Computed values

1. free-standing α-Ga2O3(11-20) slab (corundum, R-3c) with 3 cation layers, Miller indices referred to a 5.0 × 5.0 × 13.4 Å cell, clean surface: PBEsol on r²SCAN+rVV10 geometries (remark: not checked against measurements) energy of the crystal that it was cut from relative to the bulk β (C2/m) phase 24.7 meV per cation